Calculated properties

r²SCAN gives the (110) surface of ZrTe4 in I41/a a surface energy γ of 0.20 J/m2. r²SCAN gives the (101) face of C$_{2}$NbTi in C2/m a surface energy γ of 1.64 J/m2. r²SCAN predicts that the (0001) face of Ga$_{3}$Hf$_{10}$Sb$_{3}$ in P-62m has a surface energy γ of 1.55 J/m2. r²SCAN predicts that the (11-20) face of K$_{3}$S$_{3}$SbSe in R3c has a surface energy γ of 0.24 J/m2. r²SCAN predicts that the (031) face of Al$_{2}$FeNi$_{5}$ in Pbam has a surface energy γ of 2.25 J/m2. r²SCAN gives the (201) surface of Ca2In in Pnma a surface energy γ of 0.69 J/m2. r2SCAN+rVV10 gives the (110) face of HfN$_{2}$Ta in P4/mmm a surface energy γ of 1.72 J/m2. r²SCAN gives the (114) face of Fe$_{7}$Ga in I4/mmm a surface energy γ of 2.30 J/m2. r²SCAN gives the (001) face of Ir$_{2}$Nb$_{2}$Pr in I4/mmm a surface energy γ of 1.69 J/m2. r2SCAN+rVV10 gives the (100) face of Lu$_{2}$MgS$_{4}$ thiospinel a surface energy γ of 0.78 J/m2. r²SCAN predicts that the (001) face of Ba$_{11}$O$_{16}$Sr$_{4}$Y in I4/mmm has a surface energy γ of 0.39 J/m2. r²SCAN predicts that the (10-10) face of Bi$_{2}$FeO$_{6}$ in P321 has a surface energy γ of 0.71 J/m2. r²SCAN predicts that the (1-10) surface of CaPb15Tm8Sb8O48 in P1 has a surface energy γ of 0.83 J/m2. r2SCAN+rVV10 predicts that the (001) face of ordered K$_{0.5}$Na$_{1.5}$Al$_{2}$Te$_{3}$ in C2/m has a surface energy γ of 0.44 J/m2. r²SCAN predicts that the (001) face of PSe$_{15}$Zn$_{16}$ in Cm has a surface energy γ of 0.38 J/m2. r²SCAN predicts that the (11-21) face of GeMnTa in P-62m has a surface energy γ of 1.87 J/m2.